Q: What does DFT (PBEsol) give for orthorhombic Zr3SiO (No. 63) (remark: without LO-TO splitting)?
A: The ω_max(Γ) is 468 cm-1.

Q: What does MACE-MPA-0 (machine-learned potential) give for tetragonal CoMoEuP2 (No. 119) (with the lattice vectors of EuFeCoP2) (remark: without LO-TO splitting)?
A: The ω_max(Γ) is 417 cm-1.

Q: What does SevenNet-0 (machine-learned potential) give for hexagonal AlCr2B (No. 194) (remark: doubtful: it relaxed to a cell whose proportions differ from the given one's by over 8%; without LO-TO splitting)?
A: The ω_max(Γ) is 883 cm-1.

Q: What does DFT (PBEsol) give for rhombohedral BiK2LiBr6 (No. 146) (remark: without LO-TO splitting)?
A: The ω_max(Γ) is 199 cm-1.

Q: What does DFT (PBEsol) give for hexagonal ZrScN (No. 187) (+0.75% (11-20) biaxial strain) (remark: without LO-TO splitting)?
A: The ω_max(Γ) is 549 cm-1.

Q: What does r2SCAN+rVV10 give for rhombohedral GeSb2Se4 (No. 166) (under 1.5 GPa pressure) (remark: without LO-TO splitting)?
A: The ω_max(Γ) is 215 cm-1.

Task: estimate the HISS result for NiCoO2 (R-3m) (remark: without LO-TO splitting).
Answer: ω_max(Γ) 819 cm-1

Q: What does r2SCAN meta-GGA give for hexagonal Ga2PdAgTi2 (No. 187) (under 12 GPa pressure) (remark: without LO-TO splitting)?
A: The ω_max(Γ) is 316 cm-1.